Calculations on NH2 adsorbed on Ir(211) precovered with 1.6 acac per nm² (1.82 nm² cell, acac: acetylacetonate) with rev-vdW-DF2 (remark: the layer has a lower arrangement that the search missed; the search may have missed a lower arrangement of the layer) yield a minimum adsorbate–surface N–Ir distance of 2.08 Å and a N–H bond distance in the adsorbate of 1.02 Å.